DFT results

PBEsol predicts that an As-on-Si substitution in C54-titanium disilicide (remark: not checked against measurements) has a lowest principal value of the elastic dipole (positive if it expands the crystal) of 0.8 eV, a middle principal value of the elastic dipole (positive if it expands the crystal) of 2.0 eV and a highest principal value of the elastic dipole (positive if it expands the crystal) of 2.4 eV.
r2SCAN predicts that a Cd-on-Si substitution in 4H-silicon carbide (most favourable atomic arrangement for each defect charge) (remark: not checked against measurements) has a lowest principal value of the elastic dipole (positive if it expands the crystal) (charge 0) of 11.7 eV, a middle principal value of the elastic dipole (positive if it expands the crystal) (charge 0) of 11.7 eV and a highest principal value of the elastic dipole (positive if it expands the crystal) (charge 0) of 20.1 eV.